Calculated properties

## CdHgZn$_3$S$_5$(11$\bar{2}$0) (space group R3m, #160), 7.8 Å thick film
GGA-PBEsol results
surface energy σ: 0.36 J/m2

## zinc silicate(010) (space group Pbam, #55), 14.0 Å thick film
r²SCAN results
surface energy σ: 1.14 J/m2

## η-TiNi$_3$(0001), 18.7 Å thick film
EAM (force field) results
surface energy σ: 1.73 J/m2

## YSc$_2$AlN$_4$(010) (space group C2/m, #12), 4.8 Å thick film
GGA-PBEsol results
remark: doubtful: it includes the strain energy of another functional's geometry
surface energy σ: 2.72 J/m2

## tin monophosphide(100) (space group I4mm, #107), 9.7 Å thick film
PET-OMAD-S (machine-learned potential) results
surface energy σ: 0.73 J/m2

## Cu2Sb-type manganese aluminum germanide(100), 5.8 Å thick film
SevenNet-0 (machine-learned potential) results
surface energy σ: 1.02 J/m2

## Li$_2$GeWO$_6$(11$\bar{2}$0) (space group R$\bar{3}$, #148), 7.6 Å thick film
PET-OMAD-S (machine-learned potential) results
surface energy σ: 1.17 J/m2

## GaAlNAs(11$\bar{2}$0) (space group R3m, #160), 7.1 Å thick film
DFT-LDA results
remark: doubtful: it includes the strain energy of another functional's geometry
surface energy σ: 0.44 J/m2

## Fe$_2$Co(100) (space group Fmmm, #69), 7.0 Å thick film
SevenNet-0 (machine-learned potential) results
surface energy σ: 2.07 J/m2

## scandium aluminate(11$\bar{2}$0) (space group R3c, #161), 10.1 Å thick film
SevenNet-l3i5 (machine-learned potential) results
surface energy σ: 1.44 J/m2

## WZ aluminum arsenide(10$\bar{1}$0), 6.9 Å thick film
GGA-PBEsol results
surface energy σ: 0.70 J/m2

## alpha-germanium telluride(11$\bar{2}$0) (space group R3m, #160), 12.5 Å thick film
GGA-PBE results
remark: doubtful: it includes the strain energy of another functional's geometry
surface energy σ: 0.17 J/m2

## Si$_2$CN$_4$(100) (space group Aea2, #41), 13.8 Å thick film
r²SCAN results
remark: doubtful: it includes the strain energy of another functional's geometry
surface energy σ: 1.38 J/m2

## V (space group Im-3m), (311) surface, 4.1 Å film
PET-OMat-S (machine-learned potential) results
surface energy σ: 2.62 J/m2
measured: V (bcc, Im-3m): mean surface energy = 2.5 J/m²

## epsilon-Cu$_3$Sn(100) (space group Pmmn, #59), 8.5 Å thick film
r²SCAN results
remark: doubtful: it includes the strain energy of another functional's geometry
surface energy σ: 0.96 J/m2

## KAgSb2S4 (space group C2), (100) surface, 10.2 Å film
r²SCAN results
surface energy σ: 0.18 J/m2

## GaAlAs$_2$(11$\bar{2}$0) (space group P3m1, #156), 8.0 Å thick film
SevenNet-l3i5+D3(BJ) (machine-learned potential) results
surface energy σ: 0.82 J/m2

## MoGeSi(110) (space group I4mm, #107), 4.6 Å thick film
PET-OMAD-S (machine-learned potential) results
surface energy σ: 1.87 J/m2

## chromium monosilicide(11$\bar{2}$0) (space group P6$_3$/mmc, #194), 4.2 Å thick film
GGA-PBE results
surface energy σ: 0.88 J/m2

## tetragonal yttrium oxychloride(100) (space group P4/nmm, #129), 9.8 Å thick film
revPBE results
remark: doubtful: it includes the strain energy of another functional's geometry
surface energy σ: 0.57 J/m2

## rutile TiO2 (space group P42/mnm), (100) surface, 11.5 Å film
GGA-PBEsol results
surface energy σ: 0.85 J/m2
measured: TiO2 (rutile, P42/mnm): mean surface energy = 2.2 J/m² (anhydrous surface)

## CsCd$_4$As$_3$(11$\bar{2}$0) (space group R$\bar{3}$m, #166), 9.0 Å thick film
PET-OMAD-S (machine-learned potential) results
surface energy σ: 0.37 J/m2

## TiRuAgAl(110) (space group F$\bar{4}$3m, #216), 6.6 Å thick film
GGA-PBEsol results
remark: doubtful: it includes the strain energy of another functional's geometry
surface energy σ: 1.77 J/m2

## Fe$_2$TeSe(11$\bar{2}$0) (space group R$\bar{3}$m, #166), 3.6 Å thick film
RPBE results
remark: doubtful: it includes the strain energy of another functional's geometry
surface energy σ: -0.06 J/m2